Calculated properties

crystal & symmetry & case & theory & remark & result \\
\hline
Hf3ZrO8 & Amm2 & +1.8% shear strain between [010] and [100] & MACE-MPA-0 (machine-learned potential) & - & energy relative to the unstrained cell 2.028 meV/atom; shear stress 3.165 GPa \\
Nb$_2$Ti$_2$CN$_3$ & Pmmm & ε_[010] = +0.5%, uniaxial & PET-OMAD-S (machine-learned potential) & - & energy relative to the unstrained cell 0.423 meV/atom; uniaxial stress, positive in tension 2.668 GPa \\
Mg$_2$SiSe$_6$S & - & atomically thin sheet, under an in-plane biaxial strain of +1.5% & PET-OMat-S (machine-learned potential) & doubtful: the cells may differ in a second way, such as a distortion that only some of them made, so their differences needn't come from the stated change & energy relative to the unstrained cell 54.00 meV/atom; mean in-plane stress, positive in tension 2.931 N/m \\
WO3 & Pm-3m & +1% biaxial strain in the (001) plane & PET-OMat-S (machine-learned potential) & - & energy relative to the unstrained cell 5.371 meV/atom; mean in-plane stress, positive in tension 5.857 GPa \\
ordered Ga$_{0.8}$Al$_{0.2}$P & R3m & +2.25% shear deformation between [11$\bar{2}$0] and [1$\bar{1}$00] & GFN1-xTB (tight binding) & - & energy relative to the unstrained cell 1.489 meV/atom; shear stress 0.954 GPa \\
In$_2$ScYN$_4$ & Cm & +3% shear deformation between [001] and [010] & DFT-r2SCAN & - & energy relative to the unstrained cell 4.051 meV/atom; shear stress 3.352 GPa \\
ScInGa2O6 & R3 & +1.5% biaxial strain in the (0001) plane, other dimensions held & DFT-PBEsol & - & energy relative to the unstrained cell 6.416 meV/atom; mean in-plane stress, positive in tension 6.952 GPa \\
InGa3Te4 & P3m1 & +1.5% uniaxial strain along [1-100] & PET-OMat-S+D3(BJ) (machine-learned potential) & - & energy relative to the unstrained cell 1.201 meV/atom; uniaxial stress, positive in tension 0.823 GPa \\
MoZrS$_4$ & P$\bar{6}$m2 & (0001) in-plane biaxial strain of +2% & GFN1-xTB (tight binding) & doubtful: it relaxed to a cell whose proportions differ from the given one's by over 8% & energy relative to the unstrained cell 8.255 meV/atom; mean in-plane stress, positive in tension 3.251 GPa \\
CoAuSe4 & P21/c & +2% biaxial strain in the (001) plane & PET-MAD-S 1.6 (machine-learned potential) & - & energy relative to the unstrained cell 6.915 meV/atom; mean in-plane stress, positive in tension 2.748 GPa \\
Mo$_4$ZrRuN$_6$ & P3m1 & ε_[1$\bar{1}$00] = +1%, uniaxial & SevenNet-0 (machine-learned potential) & - & energy relative to the unstrained cell 0.027 meV/atom; uniaxial stress, positive in tension 1.699 GPa \\
Cr$_3$P & I$\bar{4}$2m & (110) in-plane biaxial strain of -1% & PET-OMat-S (machine-learned potential) & - & energy relative to the unstrained cell 2.975 meV/atom; mean in-plane stress, positive in tension -4.334 GPa \\
AlGa$_2$In$_3$P$_6$ & P3m1 & (0001) in-plane biaxial strain of +1.2% & PET-MAD-S 1.6+D3(BJ) (machine-learned potential) & - & energy relative to the unstrained cell 3.063 meV/atom; mean in-plane stress, positive in tension 1.801 GPa \\
beta-quartz silica & - & ε_[11$\bar{2}$0] = +2%, uniaxial & Vashishta (force field) & - & energy relative to the unstrained cell 1.141 meV/atom; uniaxial stress, positive in tension 1.359 GPa \\
ordered Ge$_{0.5}$Si$_{0.5}$O$_2$ & Cmmm & +4.5% shear deformation between [001] and [010] & DFT-PBE & - & energy relative to the unstrained cell 8.324 meV/atom; shear stress 6.675 GPa \\
L10 FeNi & - & (001) in-plane biaxial strain of +1% & CHGNet 0.3.0 (machine-learned potential) & - & energy relative to the unstrained cell 0.319 meV/atom; mean in-plane stress, positive in tension 0.393 GPa \\
NiCoFe & Amm2 & (001) in-plane biaxial strain of -3% & DFT-PBEsol & doubtful & energy relative to the unstrained cell 20.16 meV/atom \\
Mn2SnS4 & Cmmm & +1.2% biaxial strain in the (001) plane & PET-OMat-S (machine-learned potential) & - & energy relative to the unstrained cell 1.677 meV/atom; mean in-plane stress, positive in tension 1.070 GPa \\
2H-copper indium oxide & P6$_3$/mmc & (0001) in-plane biaxial strain of -2% & PBE+D3 & - & energy relative to the unstrained cell 6.720 meV/atom; mean in-plane stress, positive in tension -3.762 GPa \\
ordered AlP$_{0.5}$As$_{0.5}$ & Cm & (001) in-plane biaxial strain of +1.6% & PET-OMat-S (machine-learned potential) & - & energy relative to the unstrained cell 5.844 meV/atom; mean in-plane stress, positive in tension 2.563 GPa \\
Al7PAs6 & R3m & +2.4% uniaxial strain along [0001] & DFT-PBE & - & energy relative to the unstrained cell 5.065 meV/atom; uniaxial stress, positive in tension 2.945 GPa \\
TiSiO4 & Cmmm & +1.6% biaxial strain in the (001) plane, other dimensions held & SevenNet-0 (machine-learned potential) & - & energy relative to the unstrained cell 6.928 meV/atom; mean in-plane stress, positive in tension 7.104 GPa \\
4H-germanium & - & +4.5% (0001) biaxial strain, out-of-plane dimension fixed & CHGNet 0.3.0 (machine-learned potential) & - & energy relative to the unstrained cell 27.32 meV/atom; mean in-plane stress, positive in tension 3.889 GPa \\
ordered In$_{0.8}$Al$_{0.2}$N & C2/m & (001) in-plane biaxial strain of -1% & GFN1-xTB (tight binding) & - & energy relative to the unstrained cell 2.024 meV/atom; mean in-plane stress, positive in tension -2.488 GPa \\
ordered Mg$_{0.5}$Zn$_{0.5}$O & P3m1 & +1.6% (0001) biaxial strain, out-of-plane dimension fixed & PET-MAD-S 1.6 (machine-learned potential) & - & energy relative to the unstrained cell 5.730 meV/atom; mean in-plane stress, positive in tension 4.746 GPa \\
Au$_3$CsSe$_2$ & P$\bar{3}$m1 & -2.25% (10$\bar{1}$0) biaxial strain, out-of-plane dimension fixed & MACE-MPA-0+D3(BJ) (machine-learned potential) & - & energy relative to the unstrained cell 4.922 meV/atom; mean in-plane stress, positive in tension -1.299 GPa \\
Sn$_8$CuPd & C222 & ε_[100] = +2.4%, uniaxial & MACE-MPA-0 (machine-learned potential) & - & energy relative to the unstrained cell 1.921 meV/atom; uniaxial stress, positive in tension 1.038 GPa \\
Si$_2$GeO$_6$ & C222 & (001) in-plane biaxial strain of +2% & PET-OMAD-S (machine-learned potential) & - & energy relative to the unstrained cell 4.115 meV/atom; mean in-plane stress, positive in tension 2.237 GPa \\
ordered Hf$_{0.5}$Ti$_{0.5}$N & P3m1 & ε_[1$\bar{1}$00] = +0.5%, uniaxial & MACE-MPA-0 (machine-learned potential) & - & energy relative to the unstrained cell 0.287 meV/atom; uniaxial stress, positive in tension 1.725 GPa \\
MgGeN$_2$ (magnesium germanium nitride) & P3m1 & ε_[0001] = -1.5%, uniaxial & DFT-PBEsol & - & energy relative to the unstrained cell 2.211 meV/atom; uniaxial stress, positive in tension -3.763 GPa \\
ordered Al$_{1.5}$Ga$_{0.5}$S$_3$ & R3 & ε_[0001] = +0.75%, uniaxial & MACE-MPA-0 (machine-learned potential) & - & energy relative to the unstrained cell 0.434 meV/atom; uniaxial stress, positive in tension 1.040 GPa \\
GaAlInScN$_4$ & Imma & (010) in-plane biaxial strain of +0.8% & PET-OMat-S (machine-learned potential) & - & energy relative to the unstrained cell 1.717 meV/atom; mean in-plane stress, positive in tension 3.239 GPa \\